DFT results

We ran GGA-PBEsol on the band of the Si-O stretch of OH bonded to Si (2 modes per cell) at the reacting site before the step Hf-O-H* + GaMe3 → Hf-O-GaMe2* + CH4 (earlier: HfCl4 binds at O-H and loses Cl as HCl, then H2O replaces the grafted group's Cl with OH, releasing HCl (three times)) on α-cristobalite SiO2(101) with 4.9 single silanols per nm² (1.6 nm² cell) (remark: such values missed their lab check in r2SCAN+rVV10) and found that its harmonic band position averaged over modes with intensities as weights is 942 cm-1.
We ran PW6B95-D3(BJ)//ωB97X-D3(BJ) on the reactant complex of the gas-phase reaction Mo((CH3)3CN)2(N(CH3)2)2 + SiH3OH → Mo((CH3)3CN)2(N(CH3)2)(OSiH3) + HN(CH3)2 (singlet; second reactant: a molecular model of a lone silanol, in its smallest model; surface modeled: silica) (remark: not checked against measurements) and found that its relative enthalpy ΔH at 298 K (isolated reactants taken as zero) is -34.1 kJ/mol.
When an O atom (bonded to 2 In and 2 Zn; 3.13 Å from the defect) at an O vacancy holding two H (charge 0; as two H on metals; the missing O was bonded to 1 In and 3 Zn; nearest metals Zn at 1.9 Å, Zn at 2.0 Å, In at 2.1 Å, Zn at 2.7 Å and Zn at 2.9 Å) in indium zinc oxide (amorphous, 1 In per 2 Zn) is calculated with r²SCAN (remark: such values missed their lab check; a learned potential made the glass), the ¹⁷O quadrupolar coupling constant C_Q is 3.07 MHz and the EFG asymmetry parameter η is 0.19.
When rhenium at the aluminum position in ordered In0.25Al0.75P (space group P-43m, no. 215) (chemically ordered alloy) is calculated with r²SCAN (remark: the spin is unsure), the unpaired-spin count for q = +2 is 2, the unpaired-spin count for q = +1 is 1, the unpaired-spin count for q = 0 is 0.0, the unpaired-spin count for q = -1 is 1, the m_loc(Re), q = +2, PAW-sphere projection is 1.33 μB and the m_loc(Re), q = +1, PAW-sphere projection is 0.66 μB.
We ran ωB97M-V/SMD//B3LYP-D4 with no outer waters on the aqueous conversion of [NbO(C2H3O2)(C2H4O2)(OH)2(H2O)] (distorted octahedral, singlet, ligand bound by 2 carboxyl O, protonated at carboxyl O) to [Nb(C2H3O2)2(OH)3] (pentagonal bipyramidal, singlet, ligand bound by 4 carboxyl O) (balanced by liquid water; ligand, in any protonation state: acetate) (remark: not checked against measurements) and found that its Gibbs energy change under standard-state conditions at 25 °C is 2.5 kJ/mol.
When zinc and tungsten co-doped GaN, hexagonal BN-like polymorph with planarity enforced, 37.5% and 12.5% of cation sites respectively (no applied stress, one SQS realization with cell contents Ga24Zn18W6N48) is calculated with r²SCAN+rVV10 (remark: an electronic state is unsure), the volume per cation site is 23.07 Å³, the c/a axial ratio is 1.420 and the N↑ − N↓ spin moment per cell, starting from parallel spins is -0.5 μB.
We ran B2GP-PLYP-D3(BJ)//ωB97X-D3(BJ) on the gas-phase ion-pair formation e⁻ + WCl4(OiPr)2 → WCl4(OiPr)⁻ + OiPr⁺ (rearranged) + e⁻ (remark: not checked against measurements) and found that its thermochemical onset at 0 K is 6.30 eV.
We ran r²SCAN+rVV10 on the reaction Ba* + 2 F* + 2 H2(g) → Ba vacancy + BaH2(g) + 2 HF(g) at a top Ba atom (originally bonded to 7 F) on BaF2(111) slab (cell area 1.48 nm²) (remark: this method missed its lab check on which materials etch) and found that its total reaction energy per atom removed is 10.86 eV.
We ran LAK ΔSCF on r²SCAN geometries on the nearest metal to an H on metal at an O vacancy holding one H (charge +1) in indium zinc oxide (amorphous, 2 In per 1 Zn) (remark: not checked against measurements; a learned potential made the glass; without the cell's charged background, about 0.2 eV higher per unit of positive charge; some sites aren't minima in HSE06; some sites include a lasting rearrangement of the glass) and found that its average In 3d chemical shift at 17 indium sites from the mean indium binding energy in the defect-free film is 0.06 eV, its minimum In 3d core-level binding-energy shift over 17 In sites (relative to the In mean in the defect-free film) is -0.42 eV, its maximum ΔE_B(In 3d) over 17 In-occupied sites, referenced to the mean for In in the defect-free film is 0.52 eV, its average In 3d BE shift for the 12 sites with 4 O and 1 H nearest neighbors (vs. the In mean in the defect-free film) is 0.15 eV and its average In 3d BE shift for the 5 sites with 5 O and 1 H nearest neighbors (vs. the In mean in the defect-free film) is -0.13 eV.
When a carbon-on-silicon antisite defect next to fluorine at the carbon position in 4H-SiC (space group P6_3mc, no. 186) (4H polytype, charge +2, Cs symmetry, atom: the defect's C, with 3 C as neighbours) is calculated with r²SCAN, the largest wavenumber from the one-atom partial Hessian (rest of the lattice frozen) is 791 cm-1, the Einstein-oscillator wavenumber ν̃_E for one atom vibrating along its second-stiffest axis in an otherwise rigid lattice is 778 cm-1 and the lowest principal Einstein frequency of the atom with the rest of the lattice held fixed is 514 cm-1.
We ran LAK with a full core hole on r²SCAN geometries on an O atom (neighbours Ga at 1.80 Å (which has 4 O), Zn at 1.88 Å (4 O), Zn at 1.93 Å (5 O)) in gallium zinc oxide (amorphous, 1 Ga per 2 Zn) (quenched structure 2, no defects, broadening of 1 eV, energy axis shifted so the ZnO peak matches experiment) (remark: not checked against measurements; a learned potential made the glass) and found that its O K-edge absorption cross section at the 1st of 4 peaks is 0.90 Mb, its maximum cross-section σ_max of O K-edge absorption peak 2 of 4 is 1.10 Mb, its absolute height of the 3rd of 4 oxygen K-edge absorption peaks is 0.67 Mb and its O K-edge XAS peak cross-section (peak 4 of 4) is 0.47 Mb.
We ran optB88-vdW//rev-vdW-DF2 on HCO adsorbed on Al/Cu-terminated η2-CuAl(001) (axes b < c < a) (remark: the same calculation in rev-vdW-DF2 missed its lab check) and found that its reaction energy to form it from the gases CH4, H2O and H2 is 0.87 eV.
When silver-doped Hf0.5Zr0.5O2 in the polar Pca2_1 phase, Ag on 6.25% of cation sites with compensating V_O on 4.69% of O sites (zero stress, single Hf15Zr15Ag2O61 SQS, single domain, axis 1 ∥ long axis, axis 3 ∥ P (fluorite reference)) is calculated with GGA-PBEsol (remark: not checked against measurements), the piezoelectric coefficient e31 is 0.14 C/m², the piezoelectric coefficient e32 is -1.21 C/m², the piezoelectric coefficient e15 is 0.25 C/m² and the piezoelectric coefficient e24 is 0.91 C/m².
When monolayer SnGeSSe in the SnS structure (Ge, Se above, Sn, S below) (uniform polarization reversal at fixed lattice) is calculated with GGA-PBEsol (remark: not checked against measurements), the polarization switching barrier is 15.97 meV per 4-atom cell.
When wurtzite-type ZnO with calcium substituted on 25% of the cation sites ((0001)-oriented film at +3% epitaxial strain, biaxial, one Zn36Ca12O48 special quasirandom structure, uniform switching through the hexagonal layered (h-BN-type) phase) is calculated with r²SCAN+rVV10, the mean distance moved by the anions relative to the cations is 0.813 Å and the effective charge per anion over the polarization reversal path is -2.14 e.
When N diffusion along the bcc Ta Σ3[1-10](112) STGB is calculated with r²SCAN (remark: this method missed its lab check), the diffusion activation energy along [1-10], including any defect formation is 2.01 eV, the diffusion activation energy along [11-1], including any defect formation is 1.99 eV, the activation energy in the easiest direction minus the bulk value is 0.44 eV and the activation enthalpy of s·δ·D_gb relative to volume diffusion, lowest-energy direction is 0.06 eV.